{"compound": "trigonal ordered In0.5Al0.5N", "space_group": "P3m1, no. 156", "system": "+1.5% axial strain along [0001] at fixed cross-section", "method": "WC", "computed minimum direct energy gap [eV]": 0.860, "experiment": "In0.5Al0.5N (alloy, wurtzite, P63mc): optical gap = 2.56 eV (film, sputtered on sapphire, degenerate n-type 10^20-10^21 cm-3, Burstein-Moss shifted)"}
{"compound": "zincblende GaAs", "system": "(001) biaxial strain, ε = +1.5%", "method": "GW (G0W0@PBE)", "computed minimum direct energy gap [eV]": 1.099, "experiment": "unstrained GaAs (zincblende, F-43m): band gap = 1.42 eV (298 K)"}
{"compound": "monoclinic ordered Ge0.5Si0.5O2", "space_group": "Pc, no. 7", "method": "GLLB-SC", "computed minimum direct energy gap [eV]": 7.454}
{"compound": "tetragonal TlAlH4", "space_group": "I4/mcm, no. 140", "system": "(001) biaxial strain, ε_∥ = +4.5%, ε_⊥ = 0", "method": "HSE06", "computed minimum direct energy gap [eV]": 1.005}
{"compound": "LaI3", "space_group": "P63/m", "method": "PBE+D3(BJ)", "computed minimum direct energy gap [eV]": 2.277}
{"compound": "rutile ZnF2", "method": "GW (G0W0@PBE)", "computed minimum direct energy gap [eV]": 6.875, "experiment": "band gap = 7.0 eV"}
{"compound": "HfZrCl8", "space_group": "P2", "system": "+0.75% biaxial strain in the (001) plane", "method": "HSE06@PBE", "computed minimum direct energy gap [eV]": 5.251}
{"compound": "Mo4SSeTe6", "space_group": "P3m1", "method": "HSE06", "computed minimum direct energy gap [eV]": 0.615}